DFT results

## Na3Y2RhO6 (space group C2/m)
r²SCAN shifted to the HSE06 gap results
long-wavelength refractive index: 1.95
high-frequency dielectric constant: 3.79
n(589 nm): 1.99
optical birefringence (λ → ∞): 0.128
birefringence at 589 nm: 0.145
Abbe's number: 26

## C15H14BrN3O4 (space group P2_1)
r²SCAN+rVV10 shifted to the HSE06 gap results
long-wavelength refractive index: 1.80
high-frequency dielectric constant: 3.22
n(589 nm): 1.85
optical birefringence (λ → ∞): 0.261
birefringence at 589 nm: 0.291
Abbe's number: 18

## SrPtSeO6 (space group P312)
r²SCAN shifted to the HSE06 gap results
long-wavelength refractive index: 2.06
high-frequency dielectric constant: 4.25
n(589 nm): 2.12
optical birefringence (λ → ∞): 0.205
birefringence at 589 nm: 0.238
Abbe's number: 24

## Rb2TcI2Cl4 (space group I4/mmm)
r²SCAN+rVV10 shifted to the HSE06 gap results
long-wavelength refractive index: 2.06
high-frequency dielectric constant: 4.24
n(589 nm): 2.25
optical birefringence (λ → ∞): 0.227
birefringence at 589 nm: 0.350
photon energy at which the direct absorption coefficient reaches 1 μm⁻¹: 2.73 eV

## K5USe5 (space group C2/m)
r²SCAN+rVV10 shifted to the HSE06 gap results
long-wavelength refractive index: 2.14
high-frequency dielectric constant: 4.56
n(589 nm): 2.62
optical birefringence (λ → ∞): 0.052
birefringence at 589 nm: 0.493
photon energy at which the direct absorption coefficient reaches 1 μm⁻¹: 2.06 eV

## C15H12F2O2 (space group P-1)
r²SCAN+rVV10 shifted to the HSE06 gap results
long-wavelength refractive index: 1.74
high-frequency dielectric constant: 3.04
n(589 nm): 1.79
optical birefringence (λ → ∞): 0.240
birefringence at 589 nm: 0.269
Abbe's number: 20

## Li3ScNp2Se6 (space group C2/m)
r²SCAN shifted to the HSE06 gap results
long-wavelength refractive index: 2.65
high-frequency dielectric constant: 7.02
n(589 nm): 3.04
optical birefringence (λ → ∞): 0.415
birefringence at 589 nm: 0.686
photon energy at which the direct absorption coefficient reaches 1 μm⁻¹: 1.69 eV

## KMo2O2F9 (space group P2/c)
r²SCAN+rVV10 shifted to the HSE06 gap results
long-wavelength refractive index: 1.71
high-frequency dielectric constant: 2.93
n(589 nm): 1.74
optical birefringence (λ → ∞): 0.114
birefringence at 589 nm: 0.121
Abbe's number: 37